First-principles data

According to hybrid DFT (HSE06), Cs4IrO4 (C2/m) has a largest atomic spin magnetic moment of 1.427 μB.
At the MS0 level, NdTlSe2 (R-3m) (remark: not the ground state; doubtful: the cell isn't fully relaxed) shows a largest atomic spin magnetic moment of 2.582 μB.
According to DFT (PBEsol), a neutral Sc vacancy in a sheet of ScInS3 (20 atoms per supercell) (remark: doubtful: the cell, or its vacuum, may be too small for this result) has a largest atomic spin magnetic moment of 0.335 μB.
At the WC level, Mg2Ga2AlVS6Se2 (Cm) shows a largest atomic spin magnetic moment of 1.628 μB and a median optical excitation energy of 4.767 eV.
At the hybrid DFT (HSE06) level, an As-on-O substitution (site 2 of 2) in BeH2O2 (P212121) (1-in-16 replacement) (remark: doubtful: the result may have an error that comes from the set-up or the analysis) shows a largest atomic spin magnetic moment of 0.094 μB.
At the DFT (r2SCAN) level, Cs2V5O13 (I4mm) shows a largest atomic spin magnetic moment of 0.603 μB.
According to DFT-LDA, yttrium nickelate (001) (Pnma) (t_film = 5.1 Å) has a largest atomic spin magnetic moment of 0.653 μB.
At the HSE12s level, Sr5IrSnN2 (P4/mmm) (remark: not the ground state) shows a largest atomic spin magnetic moment of 1.132 μB.
At the SOGGA level, Rb2MnSe2 (Ibam) (remark: not the ground state) shows a largest atomic spin magnetic moment of 4.228 μB.
At the PBEsol+SOC level, CsFeI2Br (C2/m) shows a largest atomic spin magnetic moment of 3.258 μB and a magnitude of the largest atomic orbital magnetic moment of 0.134 μB.
According to r2SCAN+rVV10, HfMoO4 (I41/amd) has a largest atomic spin magnetic moment of 1.438 μB.
At the HSE06+D3(BJ) level, HfTiBr6 (P-31m) (remark: doubtful) shows a largest atomic spin magnetic moment of 1.152 μB.
According to DFT (PBEsol), In4TiVF2Cl8 (I4/mmm) has a largest atomic spin magnetic moment of 2.144 μB and an excess enthalpy over a mechanical mixture of P4/mmm In2TiFCl4 and P4/mmm In2VFCl4 of -12.85 meV/atom.
At the hybrid DFT (HSE06) level, Ba2NiN2 (001) (I4/mmm) (t_film = 12.6 Å) shows a largest atomic spin magnetic moment of 1.265 μB.
At the DFT-LDA level, PuPt (001) (Cmcm) (t_film = 4.2 Å) (remark: doubtful: differences from other cells or methods may come from unequal k-meshes, smearings or other settings) shows a largest atomic spin magnetic moment of 4.826 μB.
At the DFT (r2SCAN) level, a W-on-Ta substitution in Bi3TaO7 (C2221) (1-in-4 replacement) (remark: doubtful: differences from other cells or methods may come from unequal k-meshes, smearings or other settings) shows a largest atomic spin magnetic moment of 0.413 μB.